Calculated properties

a-SiO₂ with a surface OH coverage of 4.1 per nm², tricarbonyl(trimethylenemethane)ruthenium adsorbed on a full inhibitor layer of acetic acid (bound by AcOH + OH* → C2H3O2* + H2O; 3.4 per nm²), less one molecule per cell,, 1.45 nm² cell; r2SCAN+rVV10 (remark: one patch of a glass that a learned potential made; the slab has a lower form); d_min(O_molecule–C_inhibitor) 2.84 Å; precursor Ru height above the top non-hydrogen atom of the undisturbed layer 0.1 Å; Bader charge of the adsorbate 0.00 e